DFT results

## Ga8N3P3Sb2 [Cm]
LDA results
density of electronic states g(E) within roughly 0.4 eV on either side of the Fermi level: 0.107 states/eV per atom

## AlInZnZr [Pmmm], Au dopant on a Zn site, 1 of 8 replaced
HSE06 results
density of electronic states g(E) within roughly 0.4 eV on either side of the Fermi level: 0.233 states/eV per atom

## TlCoF6 [R-3], Ir substituting for Co, 1 in 4
HSE06 results
density of electronic states g(E) within roughly 0.4 eV on either side of the Fermi level: 0.142 states/eV per atom
degree of spin polarisation around E_F: -100 %
total spin magnetic moment of the cell: 12 μB
largest local spin magnetic moment μ_spin: 3.218 μB

## Sn2AsSe2 [C2/m]
rev-vdW-DF2 results
density of electronic states g(E) within roughly 0.4 eV on either side of the Fermi level: 0.314 states/eV per atom